First-principles data

formula & theory & remark & result \\
\hline
amorphous In–Ga–Zn–O (23.3 at.% In, 10 at.% Ga, 8.3 at.% Zn and 58.3 at.% O) & r²SCAN+rVV10 & a learned potential made the glass & harmonic phonon specific heat at 500 K 0.466 J g⁻¹ K⁻¹; harmonic phonon specific heat at 600 K 0.479 J g⁻¹ K⁻¹ \\
amorphous SiB1.875C2.188N1.188 (mass density 2.620 g cm⁻³) & r²SCAN+rVV10 & a learned potential made the glass & harmonic phonon specific heat at 100 K 0.153 J g⁻¹ K⁻¹; harmonic phonon specific heat at 150 K 0.322 J g⁻¹ K⁻¹; harmonic phonon specific heat at 200 K 0.500 J g⁻¹ K⁻¹; harmonic phonon specific heat at 250 K 0.667 J g⁻¹ K⁻¹; harmonic phonon specific heat at 300 K 0.816 J g⁻¹ K⁻¹; harmonic phonon specific heat at 400 K 1.05 J g⁻¹ K⁻¹ \\
amorphous Sn56Zn38Zr6 oxide & r²SCAN+rVV10 & a learned potential made the glass & average O Born effective charge Z* -2.11 e; average Sn Born effective charge Z* 4.06 e; average Zn Born effective charge Z* 2.22 e; average Zr Born effective charge Z* 4.98 e \\
amorphous Si69La25Zr6 oxide & r²SCAN+rVV10 & a learned potential made the glass & average La Born effective charge Z* 3.92 e; average O Born effective charge Z* -1.87 e; average Si Born effective charge Z* 3.30 e; average Zr Born effective charge Z* 4.56 e \\